Within PBE+D3(BJ), klockmannite CuSe is found to have a density of states N(E) averaged over approximately EF ± 0.4 eV of 0.341 states/eV per atom.
Co3NiSi8 [R-3m] (under biaxial strain of +2% in the (10-10) plane) was studied in GGA-PBE, where its density of states N(E) averaged over approximately EF ± 0.4 eV equals 0.291 states/eV per atom, its strain energy equals 8.605 meV per atom and its direction-averaged in-plane stress σip (positive for tension) equals 5.256 GPa.
Hf3Ni4 [R-3] was studied in GGA-PBE, where its density of states N(E) averaged over approximately EF ± 0.4 eV equals 0.672 states/eV per atom.
Within r²SCAN+rVV10, AlB5As6 [Amm2] (at 2 GPa) (remark: doubtful) is found to have a density of states N(E) averaged over approximately EF ± 0.4 eV of 0.077 states/eV per atom.
Within GGA-PBE, Ti3Nb3Al2C4 [P-3m1] (ε_biax = +3% in the (0001) plane, all other strains zero) is found to have a density of states N(E) averaged over approximately EF ± 0.4 eV of 0.334 states/eV per atom.
Cu3TaAs2I2 [Imm2] was studied in r²SCAN, where its density of states N(E) averaged over approximately EF ± 0.4 eV equals 0.412 states/eV per atom.
MnFe2Ga [I4/mmm] (under biaxial strain of +2.25% in the (001) plane) was studied in GGA-PBEsol, where its density of states N(E) averaged over approximately EF ± 0.4 eV equals 0.914 states/eV per atom, its maximum site-projected spin moment equals 2.333 Bohr magnetons and its direction-averaged in-plane stress σip (positive for tension) equals 7.376 GPa.
Ta2PAsO10 [Pm] (pressurized to 10 GPa) was studied in LDA (remark: doubtful), where its density of states N(E) averaged over approximately EF ± 0.4 eV equals 0.075 states/eV per atom.